* Si(100)-(2×1):H with one H on each dimer atom, etch step (*Si)2(*SiH)SiF + H2O(g) → (*Si)(*SiH)SiF(OH) + *SiH (H2O breaking the Si-Si back bond), 1.18 nm² slab cell: rev-vdW-DF2//r²SCAN+rVV10 (remark: r2SCAN+rVV10 missed its lab check on barriers) activation barrier (from the adsorbed state) 1.37 eV, transition-state energy (relative to the separated reactants) 1.07 eV, reverse barrier 1.41 eV, overall barrier (largest rise from any state to a later one) 1.37 eV
* α-cristobalite SiO2(101) with 4.9 single silanols per nm², reaction Hf-O-H* + Ti(OMe)4 → Hf-O-Ti(OMe)3* + MeOH (next cycle's ligand exchange; following O-H* + HfCl4 → O-HfCl3* + HCl and then O-HfCl3* + H2O → O-HfCl2(OH)* + HCl and then O-HfCl2(OH)* + H2O → O-HfCl(OH)2* + HCl and then O-HfCl(OH)2* + H2O → O-Hf(OH)3* + HCl; the grafted Hf is bonded to one O and one OH of the surface), 1.63 nm² cell: ωB97M-V//r²SCAN+rVV10 (remark: r2SCAN+rVV10 missed its lab check on barriers) activation barrier (from the adsorbed state) 0.94 eV, transition-state energy (relative to the separated reactants) -1.21 eV, reverse barrier (from the adsorbed products) 0.81 eV, overall barrier (largest rise from any state to a later one, desorption included) 1.22 eV
* Si monolayer on Ge(001)-(2×1), bare except at the reaction site, reaction Cl* + H* → HCl(g) (recombinative desorption) at the two atoms of one dimer (Si-Cl and Si-H), in-plane supercell area 2.56 nm²: RPBE//r²SCAN+rVV10 (remark: r2SCAN+rVV10 missed its lab check on barriers; no saddle was found) activation barrier 2.32 eV